clean GaAs(001) beta2(2x4), reaction PH2C(CH3)3(g) → PHC(CH3)3* + H* (dissociative adsorption) at the two atoms of one dimer (bare As and bare As), top dimer, 2.55 nm² surface cell by r²SCAN+rVV10 => P–As distance for the bond formed in the reaction, in the product 2.33 Å, H–As distance for the bond formed in the reaction, in the product 1.51 Å